Simulation summary

Within r2SCAN+rVV10, Y in place of Hf paired with a vacancy of O at the 180° domain wall on (010) in polar orthorhombic (Pca21) HfO2 (with the tetragonal pattern kept and the polar layers in register, charge +1, defect at (0, 0, 0) and (0.25, -0.25, -0.25) of the non-polar parent's cell, 3-fold O site, one defect per 53 Å² of wall) (remark: the defect changes its form as the wall passes) is found to have a shortest bond length of Y in the energetically favoured domain of 2.17 Å and a Bader atomic charge of Y in the domain where it is most stable of 2.22 e.

Y in place of Hf paired with a vacancy of O at the 180° domain wall on (100) in polar orthorhombic (Pca21) Hf0.5Zr0.5O2 (with the tetragonal pattern reversed and the polar layers in register, cations ordered in planes that alternate along c, charge +1, defect at (0, 0, 0) and (0.25, -0.25, -0.25) of the non-polar parent's cell, 3-fold O site, one defect per 51 Å² of wall) was studied in r2SCAN+rVV10 (remark: the defect changes its form as the wall passes), where its shortest bond length of Y at its most favorable position at the domain wall equals 2.13 Å, its QB(Y), lowest-energy site at the wall equals 2.23 e, its shortest bond length of Y in the energetically favoured domain equals 2.11 Å and its Bader atomic charge of Y in the domain where it is most stable equals 2.23 e.